Simulation summary

TiFeP in P$\bar{6}$2m; r²SCAN; formation energy: -0.9 eV/atom
HfZr3S6 in C2/m, Te substituting for S (site 2 of 2), 1 in 18; SevenNet-l3i5 (machine-learned potential); substitution energy: 1.4 eV
YScCu2O2Se2 in P4mm, Pb substituting for Y, 1 in 4; HSE06; theoretical widest gap near the Fermi level: 2.058 eV; theoretical gap between filled and empty levels: 0.000 eV
ZrTiCoGe in Pmc2$_{1}$; PBEsol; density of states within about 0.4 eV of the Fermi level: 0.906 states/eV per atom
MgPtSn(10$\bar{1}$0) in P$\bar{6}$2m, 4.3 Å film; PBEsol (remark: doubtful: this method may have relaxed the cell to another structure than the given one); work function: 4.0 eV
Au2PdSn in I-4m2, (100) surface, 8.2 Å film; HSE12s (remark: doubtful: it includes the strain energy of another functional's geometry); surface energy: 0.9 J/m2
Hg$_{3}$Se$_{2}$Cl$_{2}$ in I2$_{1}$3, P on the Se site, 1 in 8; PBEsol+D3(BJ); net spin moment of the cell: 1 μB; largest spin moment on one atom: 0.467 μB
HfV$_{6}$P$_{4}$ in P$\bar{6}$m2, neutral vanadium-on-P antisite (9-fold site), 33-atom cell; r²SCAN; mean outward shift of the defect site's first shell of neighbours: 0.064 Å; largest shift of a host atom: 0.111 Å
stannite-type Cu₂HgSnTe₄, point defect Mn(Hg), 1 in 4; PBEsol; theoretical gap between filled and empty levels: 0.000 eV
Ta$_{3}$VCr$_{7}$Al in P3m1, neutral Cr vacancy (site 2 of 3), 36-atom cell; HSE06; density of states within about 0.4 eV of the Fermi level: 0.565 states/eV per atom
Ba5Mg4Ga, (110) film, about 9 Å thick ({110} on the underlying cubic axes); PBEsol; lattice constant a: 5.858 Å; lattice constant b: 21.84 Å; mean distance to the nearest neighbour: 3.528 Å; height between the outermost atoms: 6.139 Å
ordered Ga$_{0.5}$Al$_{0.5}$As in P3m1, neutral Ga vacancy (site 1 of 3), 48-atom cell, from the pure elements; PET-OMat-S (machine-learned potential); formation energy: 3.0 eV